First-principles data

Task: estimate the r2SCAN+SOC result for rhombohedral HgAs in R-3m.
Answer: valence-band spin splitting 0.00 meV, valence-band spin-splitting coefficient α 0.00 eV Å, spin-orbit-induced spin splitting in the conduction band 0.00 meV and coefficient α of the linear-in-k spin splitting in the conduction band 0.00 eV Å

Q: What does r2SCAN+SOC give for monoclinic rubidium pentahydrogen diphosphate (RbH5P2O8) in C2/c?
A: The valence-band spin splitting is 0.00 meV, the valence-band spin-splitting coefficient α is 0.00 eV Å, the spin-orbit-induced spin splitting in the conduction band is 0.00 meV and the coefficient α of the linear-in-k spin splitting in the conduction band is 0.00 eV Å.

Q: What does r2SCAN+SOC give for trigonal tungsten sulfoselenide (WSeS) in P-3m1?
A: The valence-band spin splitting is 0.00 meV, the valence-band spin-splitting coefficient α is 0.00 eV Å, the spin-orbit-induced spin splitting in the conduction band is 0.00 meV and the coefficient α of the linear-in-k spin splitting in the conduction band is 0.00 eV Å.

Q: What does r2SCAN+SOC give for monoclinic Na3Th2NpN6 in C2/m?
A: The valence-band spin splitting is 0.00 meV, the valence-band spin-splitting coefficient α is 0.00 eV Å, the spin-orbit-induced spin splitting in the conduction band is 0.00 meV and the coefficient α of the linear-in-k spin splitting in the conduction band is 0.00 eV Å.

Q: What does r2SCAN+SOC give for LiHC2O2 in P-1?
A: The valence-band spin splitting is 0.00 meV, the valence-band spin-splitting coefficient α is 0.00 eV Å, the spin-orbit-induced spin splitting in the conduction band is 0.00 meV and the coefficient α of the linear-in-k spin splitting in the conduction band is 0.00 eV Å.

Task: estimate the r2SCAN+SOC result for tetragonal RbNa2SbS4 in I-42m.
Answer: valence-band spin splitting 7 meV and spin-orbit-induced spin splitting in the conduction band 0.00 meV

Q: What does r2SCAN+SOC give for KMgGaF6 in Imma?
A: The valence-band spin splitting is 0.00 meV, the valence-band spin-splitting coefficient α is 0.00 eV Å, the spin-orbit-induced spin splitting in the conduction band is 0.00 meV and the coefficient α of the linear-in-k spin splitting in the conduction band is 0.00 eV Å.

Q: What does r2SCAN+SOC give for orthorhombic BiCuPtSe3 in P2_12_12_1?
A: The valence-band spin splitting is 6 meV, the valence-band spin-splitting coefficient α is 0.20 eV Å, the spin-orbit-induced spin splitting in the conduction band is 260 meV and the coefficient α of the linear-in-k spin splitting in the conduction band is 1.7 eV Å.